Computed values

HSE run on TeZn in F-43m, substitutional chromium impurity at the zinc site (CrZn) (remark: this method missed its lab check) finished: q_min (lowest stable charge state) = -1 e
HSE run on alpha-AlF3 in R-3c, interstitial oxygen atom (O_i) (remark: a lower state may be missing; the guest may have taken a host atom's site; this method missed its lab check) finished: q_min (lowest stable charge state) = -2 e
DD-RSH-CAM run on beta-N4Si3, interstitial oxygen atom (O_i) (remark: a lower state may be missing; this method missed its lab check) finished: q_min (lowest stable charge state) = -2 e
HSE run on 2H-MoS2 in P63/mmc, substitutional sodium impurity at the molybdenum site (NaMo) (remark: a lower state may be missing) finished: q_min (lowest stable charge state) = -2 e
DD-RSH-CAM run on zinc-blende AsIn in F-43m, interstitial chromium atom (Cr_i) (remark: a lower state may be missing; a further charge may be stable; this method missed its lab check) finished: q_min (lowest stable charge state) = 0.00 e
r²SCAN with HSE06 band edges run on CaF2 in Fm-3m, interstitial carbon atom (C_i) (remark: a lower state may be missing) finished: q_min (lowest stable charge state) = -3 e
HSE run on Si2CN4 in Aea2, interstitial F (remark: a lower state may be missing; this method missed its lab check) finished: q_min (lowest stable charge state) = -1 e
DD-RSH-CAM run on hexagonal GaN, interstitial phosphorus atom (P_i) (remark: a lower state may be missing; this method missed its lab check) finished: q_min (lowest stable charge state) = -1 e
r²SCAN with HSE06 band edges run on monoclinic ZrO2 in P21/c, K on Zr's site finished: q_min (lowest stable charge state) = -3 e
HSE run on zinc-blende BP in F-43m, H on P's site finished: q_min (lowest stable charge state) = -1 e
DD-RSH-CAM run on α-Ga2O3, substitutional copper impurity at the gallium site (CuGa) (remark: this method missed its lab check) finished: q_min (lowest stable charge state) = -1 e
DD-RSH-CAM run on Al7BN8 in Cm, substitutional hafnium impurity at the boron site (HfB), alloy with ordered site occupancies (remark: a charge may not be stable; a lower state may be missing; the carriers may be the host's own; a further charge may be stable; this method missed its lab check) finished: q_min (lowest stable charge state) = -3 e
r²SCAN with HSE06 band edges run on cubic O3SrTi, interstitial phosphorus atom (P_i) (remark: a lower state may be missing; a further charge may be stable) finished: q_min (lowest stable charge state) = -1 e
HSE run on cubic O3Y2 in Ia-3, substitutional cerium impurity at the yttrium site (CeY), site 8a, first coordination shell 6 × O, average site–O distance 2.28 Å (remark: the carriers may be the host's own; a charge may not be stable; not checked against measurements) finished: q_min (lowest stable charge state) = -1 e
r²SCAN with HSE06 band edges run on diamond cubic Si, interstitial boron atom (B_i) (remark: a lower state may be missing; a further charge may be stable) finished: q_min (lowest stable charge state) = -1 e
DD-RSH-CAM run on zinc-blende ZnSe in F-43m, P on Zn's site (remark: a charge may not be stable) finished: q_min (lowest stable charge state) = -2 e
DD-RSH-CAM run on cubic O3Sc2, interstitial fluorine atom (F_i) (remark: a lower state may be missing; this method missed its lab check) finished: q_min (lowest stable charge state) = -1 e
HSE run on 2H-WSe2 in P63/mmc, interstitial Fe (remark: a lower state may be missing; this method missed its lab check) finished: q_min (lowest stable charge state) = 0.00 e
r²SCAN with HSE06 band edges run on GeSi3 in P-4m2, Ir on Si's site, an ordered alloy, on the 1c site with 4 Si neighbours at a mean 2.36 Å (remark: a charge may not be stable; this method missed its lab check) finished: q_min (lowest stable charge state) = -1 e
DD-RSH-CAM run on wurtzite AlN in P63mc, interstitial cobalt atom (Co_i) (remark: a lower state may be missing; a charge may not be stable; a further charge may be stable; this method missed its lab check) finished: q_min (lowest stable charge state) = -2 e
HSE run on Al2MgO4 spinel, interstitial chlorine atom (Cl_i) (remark: a lower state may be missing; a further charge may be stable; the guest may have taken a host atom's site; this method missed its lab check) finished: q_min (lowest stable charge state) = -1 e
r²SCAN with HSE06 band edges run on cuprite (Cu2O), interstitial chromium atom (Cr_i) (remark: a lower state may be missing; a further charge may be stable) finished: q_min (lowest stable charge state) = 0.00 e
r²SCAN with HSE06 band edges run on alpha-Al2O3, substitutional chromium impurity at the aluminum site (CrAl) (remark: a further charge may be stable; a charge may not be stable; this method missed its lab check) finished: q_min (lowest stable charge state) = -2 e
r²SCAN with HSE06 band edges run on alpha-quartz GeO2 in P3121, interstitial arsenic atom (As_i) (remark: a lower state may be missing) finished: q_min (lowest stable charge state) = -1 e
HSE run on 4H-CSi in P63mc, substitutional yttrium impurity at the carbon site (YC), site 2a, first coordination shell 4 × Si, average site–Si distance 1.89 Å (remark: a further charge may be stable; not checked against measurements) finished: q_min (lowest stable charge state) = -1 e
HSE run on alpha-As2Se3, interstitial tantalum atom (Ta_i) (remark: a lower state may be missing; a further charge may be stable; this method missed its lab check) finished: q_min (lowest stable charge state) = -1 e
r²SCAN+rVV10 with HSE06 band edges run on cubic InP in F-43m, substitutional rhodium impurity at the indium site (RhIn) finished: q_min (lowest stable charge state) = -1 e
DD-RSH-CAM run on HfO4Zr in Cmmm, interstitial tungsten atom (W_i) (remark: a lower state may be missing; the carriers may be the host's own; a charge may not be stable; this method missed its lab check) finished: q_min (lowest stable charge state) = -4 e
HSE run on rutile O2Sn in P42/mnm, substitutional yttrium impurity at the tin site (YSn) (remark: a lower state may be missing; a further charge may be stable; not checked against measurements) finished: q_min (lowest stable charge state) = -1 e
DD-RSH-CAM run on diamond-cubic Ge in Fd-3m, Ni on Ge's site (remark: a further charge may be stable; a charge may not be stable; this method missed its lab check) finished: q_min (lowest stable charge state) = -2 e
r²SCAN+rVV10 with HSE06 band edges run on 2H-MoTe2 in P63/mmc, Al on Mo's site (remark: a charge may not be stable; this method missed its lab check) finished: q_min (lowest stable charge state) = -2 e
DD-RSH-CAM run on B-O5Ta2, substitutional silicon impurity at the oxygen site (SiO), occupying 4e with 2 Ta neighbours at an average 1.91 Å finished: q_min (lowest stable charge state) = -2 e